| Compound | Symmetry | System | Method | Remark | Result |
|---|---|---|---|---|---|
| stack with 2 ML of (110) BCC Ta between bottom and top (110) BCC Mo | - | listed from the bottom up, strained by up to 3.1%, close-packed rows parallel | RPBE | the same calculation in r2SCAN missed its lab check; an idealized interface | interfacial adhesion energy between the Ta and the upper Mo 5.25 J/m2 |
| Mo | Im-3m, #229 | in shear on (112) along [11-1], other stresses relaxed | DFT-r2SCAN | - | shear stress (true) at 21% applied shear strain 17.9 GPa; shear stress (true) at 24.5% applied shear strain 19.4 GPa |
| amorphous Ga-Zn oxide (Ga:Zn = 1:2) | - | O atom (neighbours Ga at 1.84 Å (which has 4 O), Zn at 1.87 Å (4 O), Zn at 1.99 Å (4 O); 2.63 Å from the defect) at an O vacancy (charge +2; the missing O was bonded to 1 Ga and 2 Zn; nearest metals Zn at 2.1 Å, Ga at 2.5 Å, Zn at 2.5 Å, Ga at 2.6 Å and Ga at 3.7 Å) | LAK on r2SCAN geometries | such values missed their lab check; a learned potential made the glass | ¹⁷O NMR quadrupolar coupling parameter C_Q 5.08 MHz; quadrupolar asymmetry parameter η_Q 0.42 |
| breakup of a free Mn(O2CH) molecule into atomic manganese and O2CH⁻ on electron capture | - | - | CCSD(T)//ωB97X-D3(BJ) | not checked against measurements | 0 K thermochemical limit for the reaction 0.38 eV |
| protonolysis reaction SiH2Cl2(g) + N2H4(g) → SiH2ClNHNH2(g) + HCl(g) | - | - | PW6B95-D3(BJ)//ωB97X-D3(BJ) | the same calculation in ωB97M-V missed its lab check on activation energies | H(TS) − H(separated reactants) at 298 K on the singlet (S = 0) surface 29.0 kJ mol⁻¹ |
| bare (110) face of RuAl | - | Cl atom (in Cl3OW; bonded to W) of reacted WOCl4 (split into Cl3OW (on Al and Ru) and Cl (on Al and Ru)), coverage 1.00 per nm² | RPBE ΔSCF on r2SCAN+rVV10 geometries | not checked against measurements; other products may be lower | Cl 2p3/2 binding energy plus the adsorbate-free surface's work function minus the 2p3/2 binding energy of Cl bonded to W in gaseous WOCl4 -2.70 eV |
| surface reaction PF_ads → F_ads + P_ads on the Si termination of IrSi(011) (cell parameters b < a < c) | - | - | r2SCAN+rVV10//rev-vdW-DF2 | the same calculation in rev-vdW-DF2 missed its lab check | activation energy from the adsorbed reactant 0.24 eV |
| zinc-blende SiGe | - | defect pair of boron at the germanium position and a missing silicon atom (BGe–VSi), an ordered alloy, charge -1, spin 1, about C3v symmetry, nucleus: B with 3 Si at 2.04 Å, part of the defect, 4.22 Å from the atom with the most spin | DD-PBE0 on HSE06 geometries | the ground state is unsure | isotropic ¹¹B hyperfine coupling constant -0.29 MHz; A_dip(¹¹B) (A∥ = A_iso + 2A_dip) -0.29 MHz; C_Q(¹¹B) 3.60 MHz; site spin magnetisation (Voronoi-cell integration) 0.002 electrons |
| O vacancy with added H near the interface of amorphous Al2O3 on β-Ga2O3(-201) | - | 1.1 Å into the β-Ga2O3 from interface 1 | DFT-HSE06 | one site in one model; not checked against measurements | detachment energy of hydrogen as a free atom, with the charge state staying at +1 3.54 eV; binding energy (positive if bound) relative to a free H atom (Fermi level at the CBM of β-Ga2O3) 1.33 eV |
| NH2/NH-terminated β-Si3N4(0001) (6.0 NH2 nm⁻², 6.0 NH nm⁻²) | - | gain peak (mostly the antisymmetric deformation of CH3 bonded to N) in the infrared difference spectrum (after less before, reacting groups only, field normal to the surface, 20 cm-1 line width) of the step N-H* + Hf(NMe2)4 → N-Hf(NMe2)3* + HNMe2, 1.5 nm² cell | r2SCAN+rVV10 | not checked against measurements; the product may have lower forms | infrared intensity per cell of a single line as high as the gain peak 13 km/mol |
| layered hexagonal (held flat) Al0.67Sc0.33N with Be on 4.17% of the cation sites and O on 4.17% of the anion sites | - | stress-free, one quasi-random Al30Sc16Be2N46O2 cell | r2SCAN+rVV10 | not checked against measurements | energy difference from the wurtzite phase, E − E_wurtzite 89.1 meV per formula unit |
| polar orthorhombic (Pca21) Hf0.5Zr0.5O2 with Al on 6.25% of the cation sites and Ta on 6.25% of the cation sites | - | (001) film at -2% biaxial strain, one quasi-random Hf14Zr14Al2Ta2O64 cell, single domain, axis 1 the long one and 3 along the polarization as counted from fluorite | DFT (LDA) | not checked against measurements | C11 457 GPa; C22 404 GPa; C33 412 GPa; C23 157 GPa; C13 144 GPa; C12 204 GPa |
| clean Cu(111) | - | Si atom (bonded to 3 C and Cl) of intact adsorbed SiMe3Cl, coverage 1.14 per nm² | PBEsol ΔSCF on r2SCAN+rVV10 geometries | not checked against measurements; the hole is probably overscreened in this small cell | Si 2p3/2 core-level shift relative to Si bonded to 3 C and Cl in gas-phase SiMe3Cl (adsorbate-free surface's work function added) -0.66 eV |
| Si(111) with one H on each top Si atom | - | etch step (*Si)SiF3 + HF(g) + H2O(g) → *SiH + H2O(g) + SiF4(g) (HF breaking the last Si-Si back bond, with H2O as the proton's relay; once the site has reacted with 2 HF), 1.15 nm² cell | HSE06-D3(BJ)//r2SCAN+rVV10 | not checked against measurements | total co-adsorption energy of the two molecules in the initial state, negative for binding -0.75 eV; lowest reaction energy found among the sites, separated reactants to separated products -1.55 eV; ΔE from separated reactants to adsorbed products, prior to desorption -1.30 eV |
| substitutional nitrogen impurity (N_O) in low-density (5.53 g cm⁻³) amorphous InGaZnO4 | - | at an O site originally bonded to Ga at 1.87 Å, In at 2.11 Å, In at 2.24 Å, In at 2.42 Å | DFT-r2SCAN | a learned potential made the glass; not checked against measurements, and a related check on crystals missed; one site in one model | reaction energy for filling the oxygen vacancy with ½N2 (charge state 0 → -1, Fermi level at the CBM, negative if favorable) 0.36 eV; reaction energy for filling the oxygen vacancy with ½N2 (charge state +2 → -1, Fermi level at the CBM, negative if favorable) 0.76 eV |
| extra Ru atom in PSG with P:Si = 1:8 | - | charge 0, mean over cells | DFT-r2SCAN | not checked against measurements; the glass is a bond-switching model | energy barrier to migrate 10 Å from the most stable site 1.98 eV |